Simulation summary

PdNiZn5 (P4/mmm) / HSE / density of electronic states g(E) within roughly 0.4 eV on either side of the Fermi level: 0.302 states/eV per atom